First-principles data

rhombohedral LuHBr (R-3m, rhombohedral), constrained to the LuHCl lattice | r²SCAN+D3(BJ) | mean nearest-neighbour (NN) spacing 2.312 Å | mean bond length between the Br site and its 6 nearest neighbours 2.923 Å
orthorhombic ScIrGa2 (Cmcm, orthorhombic), +1.5% strain applied along the [010] axis | r2SCAN meta-GGA | electronic density of states near the Fermi level (within about 0.2 eV) 0.566 states/eV per atom | elastic strain energy 1.719 meV per atom | uniaxial normal stress (compression negative) 2.040 GPa
hexagonal YPd3Al2 (P6/mmm, hexagonal) | HSE06 hybrid DFT | calculated band gap E_g 0.00 eV
hexagonal TaMo2AlB8 (P6/mmm, hexagonal) | AM05 | volume per atom 8.7 Å³/atom
2H-elemental silver, (11-20)-plane biaxial strain: +2%, cell clamped out of plane | r2SCAN meta-GGA | electronic density of states near the Fermi level (within about 0.2 eV) 0.269 states/eV per atom | average Fermi velocity 14.39 10⁵ m/s | elastic strain energy 8.889 meV per atom | average in-plane normal stress (+ tensile, − compressive) 4.008 GPa
monoclinic yttrium borate (P21/m, monoclinic) | BLYP | calculated band gap E_g 4.52 eV
CaZrGeO5 (C2/c) | DFT (PBEsol) | volume per atom 13.3 Å³/atom
tetragonal MoMgZn2 (P4/mmm, tetragonal) | DFT (PBEsol) | directionally averaged resistivity–mean free path product 9.612 10⁻¹⁶ Ω m² | ρλ perpendicular to the c-axis 8.486 10⁻¹⁶ Ω m² | ρ_0λ along c 13.08 10⁻¹⁶ Ω m² | Poisson's ratio (Voigt–Reuss–Hill average) 0.373 | longitudinal wave velocity of the polycrystalline aggregate 4.665 km/s | v_t (polycrystal) 2.100 km/s
AgGaTe2 (I-42d), +1.2% shear strain between [100] and [001] | PET-OMAD-S+D3(BJ) (machine-learned potential) (remark: without LO-TO splitting) | highest phonon wavenumber at q = 0 (without LO–TO splitting) 212 cm-1
weberite-type La3TaO7, -3% [010] uniaxial strain, lateral dimensions fixed | DFT (PBEsol) | static relative permittivity 37.8
beta1-Cu3Al (Fm-3m, cubic), +1% strain applied along the [001] axis | DFT (PBEsol) | volume per atom 12.0 Å³/atom
orthorhombic iron tetrachloride (Cmmm, orthorhombic) | DFT-LDA | max. atomic spin moment m_s 1.558 μ_B
LiScTe2 (P3m1) | DFT (PBEsol) (remark: doubtful) | relative permittivity ε_r (electronic contribution, averaged over directions) 9.583 | static refractive index n(0) averaged over directions 3.096
monoclinic ordered In0.5Ga0.5Al2NAs2 (Cm, monoclinic) | r2SCAN meta-GGA | ΔH_f -0.43 eV atom⁻¹
orthorhombic Sc2ZrS4 (Cmmm, orthorhombic) | DFT (PBEsol) | bulk modulus B_0 82 GPa
cubic Rb2ZnF6 (Fm-3m, cubic) | DFT (PBEsol) | bulk modulus B_0 19 GPa
rhombohedral Ti2SnN (R-3m, rhombohedral) | HISS | bulk modulus B_0 154 GPa
tetragonal ScTiCuGa (P4mm, tetragonal) | DFT (PBEsol) | θ_D from elastic constants 345.2 K
rhombohedral ordered In0.5Al0.5Te (R-3m, rhombohedral) | r2SCAN meta-GGA | ΔH_f -0.35 eV atom⁻¹
tetragonal Cu2CdO4 (I41/amd, tetragonal) | DFT (PBEsol) | volume per atom 12.2 Å³/atom
monoclinic ordered CsK0.5Na1.5H2F (C2, monoclinic) | r2SCAN meta-GGA | reciprocal of the direction-averaged inverse hole effective mass 1.749 mₑ | ω_max(Γ) of the simulation cell 937.6 cm-1
MnIrCoGe (F-43m), at 6 GPa | WC | net magnetization 1.25 μB per atom
tetragonal Ti2HfBi (P4/mmm, tetragonal), constrained to the Ti2TaBi lattice | PET-OMat-S (machine-learned potential) (remark: without LO-TO splitting) | highest phonon wavenumber at q = 0 (without LO–TO splitting) 226 cm-1
Cs4BeSb2 (R-3m), on the lattice of Cs4BeAs2 | DD-RSH-CAM | calculated min. direct gap 2.699 eV
rhombohedral ordered Cd0.5Zn1.5SiO4 (R-3m, rhombohedral) | PET-OMAD-S (machine-learned potential) | isotropic shear modulus μ (Hill approximation) 64.79 GPa | VRH-averaged elastic modulus E 174.4 GPa | elastic modulus C11 294.1 GPa | elastic modulus C12 138.3 GPa | elastic modulus C13 141.3 GPa | elastic modulus C33 265.4 GPa
hexagonal Y3CdAl3Ge2 (P-62m, hexagonal) | r²SCAN+SOC | volume per atom 20.9 Å³/atom
cubic TiAuIn (F-43m, cubic) | TASK | electron effective mass m* 0.78 mₑ
hexagonal ordered W0.6Mo0.4C (P-6m2, hexagonal) | SevenNet-0 (machine-learned potential) | elastic modulus C44 142.6 GPa | Poisson's ratio (Voigt–Reuss–Hill average) 0.337 | longitudinal wave velocity of the polycrystalline aggregate 6.679 km/s | v_t (polycrystal) 3.309 km/s | θ_D from elastic constants 504.5 K
rhombohedral KNbO3 (R3m), +2% biaxial strain in the (0001) plane | r2SCAN meta-GGA | lowest optical-branch frequency at the BZ center (negative for an imaginary mode) 166.2 cm-1 | relative permittivity ε_r (electronic contribution, averaged over directions) 4.695 | static refractive index n(0) averaged over directions 2.167 | birefringence (n_e − n_o) -0.143; vs measured: unstrained KNbO3 (Amm2): electronic permittivity = 4.69, refractive index = 2.3, size of the birefringence = 0.1478 (single crystal)
orthorhombic La2MnCoSi6 (Amm2, orthorhombic), (001) biaxial strain, ε = -0.75% | DFT (PBEsol) | volume per atom 16.5 Å³/atom
orthorhombic Mg2Ga2PN (Imma, orthorhombic) | BEEF-vdW | volume per atom 17.1 Å³/atom
orthorhombic BaMgN12 (F222, orthorhombic) | r2SCAN meta-GGA | ω_max(Γ) of the simulation cell 2171 cm-1